Calculated properties

- RbAg2H2F [I4/mmm]: PBEsol (remark: doubtful: two programs disagree under PBEsol) average high-frequency dielectric constant 8.926, orientationally averaged refractive index in the long-wavelength limit 2.988
- AgZnScSe3 [Cm]: OFR2 atomic volume 25.3 Å^3/atom
- SrPdZnGa [Cm]: r²SCAN atomic volume 22.8 Å^3/atom
- SrNiCuZn [R3m]: r²SCAN length of lattice vector a 4.185 Å, cell length c 15.72 Å, ρ 5.750 g/cm³, ⟨d_NN⟩ 2.560 Å
- Mn3Zn2Al [Cmmm]: r²SCAN minimum optical phonon frequency ω_min at the Γ point (imaginary modes negative) 145.1 cm⁻¹
- NbMo2RuN4 [P3m1]: HSE12s calculated band-gap energy 0.00 eV
- ScPtAs [F-43m]: WC (remark: without LO-TO splitting) maximum zone-center phonon frequency (no LO-TO splitting) 242 cm⁻¹
- LiSePS [Pm]: PBEsol ρ 3.362 g/cm³, ⟨d_NN⟩ 2.283 Å, length of lattice vector a 3.738 Å, length of lattice vector b 3.592 Å, cell length c 5.493 Å, β (conventional cell) 93.91 degrees
- IrSiS [P2_1/c]: PET-MAD-S 1.6 (machine-learned potential) formation enthalpy -0.72 eV/atom
- HfPbO4 [Pmmm]: PBEsol (remark: without LO-TO splitting) maximum zone-center phonon frequency (no LO-TO splitting) 718 cm⁻¹
- Hf2AlN [Immm]: SevenNet-l3i5 (machine-learned potential) arithmetic mean of the Voigt and Reuss shear moduli 53.33 GPa, Young's modulus (Voigt–Reuss–Hill average) 139.8 GPa, Poisson's ratio ν_H in the Hill approximation 0.311, polycrystalline longitudinal sound velocity 4.279 km s⁻¹, aggregate shear-wave velocity V_S 2.241 km s⁻¹, Debye temperature from elastic constants 299.0 K
- TaMn2S6 [C2/m]: r2SCAN-L DOS near E_F (about ±0.4 eV) 0.386 states/eV per atom, spin polarization near the Fermi level -61.87 %, maximum site-projected spin moment 2.661 μ_B
- RbCN [Pmmn]: PBEsol calculated direct band gap 5.274 eV
- Ag2Ga2S3Te [C2], -3% biaxial strain in the (001) plane: PBEsol energy relative to the unstrained structure 9.302 meV atom⁻¹, mean biaxial stress (tension positive) -2.122 GPa
- Ti3NiCu8 [P-3m1]: HSE06 DOS near E_F (about ±0.4 eV) 0.541 states/eV per atom
- BaLuAgSe3 [Cmcm]: HSE06 formation enthalpy -1.72 eV/atom